Computed values

CsRb2Br3F6 (space group C2/m) | GGA-PBEsol | mean electronic dielectric constant ε∞: 2.187 | n∞ (orientational average): 1.479
YInCO (space group R-3m) | r²SCAN (remark: doubtful) | mean electronic dielectric constant ε∞: 7.989 | n∞ (orientational average): 2.826
ordered Ba0.5Ca0.5InAlTe4 (space group P422), -1% biaxial strain in the (001) plane | GGA-PBEsol (remark: doubtful) | mean electronic dielectric constant ε∞: 9.711 | n∞ (orientational average): 3.116
Cu2Al2S3O (space group Pm) | r²SCAN | mean electronic dielectric constant ε∞: 6.753 | n∞ (orientational average): 2.599
MgGa2SiAs4 (space group I-42m) | GGA-PBEsol (remark: doubtful) | mean electronic dielectric constant ε∞: 12.45 | lattice thermal conductivity at 300 K, averaged over x, y and z: 16.21 W/(m K) | lattice thermal conductivity κ⊥ (normal to c) at 300 K: 16.22 W/(m K) | κL,c(300 K): 16.19 W/(m K) | mean phonon thermal conductivity κph at 300 K, excluding phonon-isotope scattering: 16.36 W/(m K) | n∞ (orientational average): 3.528
Na2LiS3 (space group Cm) | r2SCAN+D3(BJ)-ATM | mean electronic dielectric constant ε∞: 3.792 | n∞ (orientational average): 1.947
strontium hafnate (SrHfO3) (space group R-3c) | HLE16 | mean electronic dielectric constant ε∞: 4.012 | n∞ (orientational average): 2.003 | double refraction (ne − no): -0.031
Ra4Sr2Se3S3 (space group C2) | GGA-PBEsol | mean electronic dielectric constant ε∞: 5.149 | n∞ (orientational average): 2.269
K2MgGeS4 (space group I-42m) | LDA | mean electronic dielectric constant ε∞: 4.441 | n∞ (orientational average): 2.107 | double refraction (ne − no): 0.130
In3AsS3 (space group Cm) | r2SCAN+D4 (remark: doubtful) | mean electronic dielectric constant ε∞: 6.599 | n∞ (orientational average): 2.569
MgSiPAs (space group I2_12_12_1) | GGA-PBEsol (remark: doubtful) | mean electronic dielectric constant ε∞: 9.550 | n∞ (orientational average): 3.090
SrMgAsBr (space group P4/nmm), on the lattice of BaMgAsBr | r²SCAN | mean electronic dielectric constant ε∞: 6.270 | n∞ (orientational average): 2.504
potassium metagallate (KGaO2) (space group P6_3/mmc) | AM05 | mean electronic dielectric constant ε∞: 3.713 | n∞ (orientational average): 1.927 | double refraction (ne − no): -0.092
Al2SiTe (space group I-42d) | GGA-PBEsol (remark: doubtful) | mean electronic dielectric constant ε∞: 11.32 | n∞ (orientational average): 3.364
CsRbCdZrO4 (space group I-4) | r²SCAN | mean electronic dielectric constant ε∞: 3.158 | n∞ (orientational average): 1.777 | double refraction (ne − no): -0.034
LuSc2F9 (space group R-3) | r²SCAN | mean electronic dielectric constant ε∞: 2.520 | n∞ (orientational average): 1.587 | double refraction (ne − no): 0.009